1. (101)-oriented chalcopyrite CuBSe2 surface, Se termination above B, from the bulk band edges: HSE06 hybrid DFT electron affinity 3.27 eV
2. CeAg2Ge2 [I4/mmm], (001) surface, ending in half a plane of Ag over Ge: r2SCAN meta-GGA Ce magnetic moment (topmost sites, within atomic spheres) 0.99 μ_B
3. (10-11)-oriented W6Fe7 surface [#166], a half layer of Fe termination above 2 Fe: r2SCAN meta-GGA γ_surf 3.13 J/m^2
4. zinc-blende ZnTe, interstitial Sn (Sn_i) diffusion, +2 charge state: r2SCAN meta-GGA migration barrier in all three dimensions 0.99 eV
5. (111)-oriented ordered Ba0.5Sr0.25Ca0.25Se surface [#10], Ba2SrCaSe4 termination above Ba2SrCaSe4, from the bulk band edges: r2SCAN+rVV10 electron affinity 2.37 eV
6. (0001)-oriented β-germanium(IV) nitride surface [#176], Ge3N4 termination above Ge3N4: r2SCAN meta-GGA unoccupied surface-state depth (Ec − Ess) 1.03 eV, direction-averaged surface stress (tensile positive) 0.4 N/m
7. ErCu3Fe4O12 [Im-3], (211) surface, ending in O over CuFe (out of ErCuFe2O2) and O, from the bulk band edges: r2SCAN+U (remark: 4f levels left out) electron affinity 5.71 eV
8. wurtzite aluminum nitride, (Li_Al–Ge_Al) defect complex: PBE0 (remark: at or just beyond a band edge in HSE06) (-1/-3) level relative to the valence band maximum 6.04 eV, (-1/-3) level's depth below the conduction band minimum 0.28 eV
9. Cd2ZnTe3 [Cc]: r2SCAN+rVV10 with HSE06 band edges p-type doping limit above the VBM -0.36 eV, n-type Fermi-level limit below the conduction band edge -0.04 eV
10. (10-1)-oriented Ca2MnWO6 surface [#14], O termination above O, O and Ca: r2SCAN+U surface relaxation Δz of the outer O atoms (relative to the slab center, outward positive) -0.07 Å
11. (101)-oriented alpha-cristobalite germanium oxide surface, O termination above O and Ge, from the bulk band edges: HSE06 hybrid DFT electron affinity 4.20 eV
12. Sr6TiO8 [#225], point defect Ti_i: r2SCAN with HSE06 band edges (remark: further charges may be stable) full width at half maximum of the emission band at 300 K for hole capture at charge +3 0.66 eV
13. PbCrO(BO3) [Pnma], (001) surface, ending in Pb over B, 2 O and O: r2SCAN+U γ_surf 0.91 J/m^2
14. (100)-oriented TaMo5 surface [#12], 2 Mo termination above TaMo: r2SCAN meta-GGA γ_surf 3.59 J/m^2
15. (001)-oriented TiGe surface [#62], Ti termination above Ge: r2SCAN meta-GGA γ_surf 1.33 J/m^2
16. (0001)-oriented chromium aluminum carbide MAX phase surface, Cr termination above C: r2SCAN meta-GGA workfunction 5.17 eV